Computed values

monoclinic Cu1 Pt1 Rh6 [C2/m] | r²SCAN | formation energy from the elements 0.0 eV atom⁻¹
trigonal Ba2 Ca1 O9 Sc1 Ti2 [P$\bar{3}$m1] | PBEsol | formation energy from the elements -3.1 eV atom⁻¹
tetragonal N1 Ru1 Ta1 [P4/nmm] | OFR2 | formation energy from the elements -0.7 eV atom⁻¹
cubic Ba2 Mo1 Nb1 O6 [Fm$\bar{3}$m] | r²SCAN (remark: not the ground state; doubtful) | formation energy from the elements -3.0 eV atom⁻¹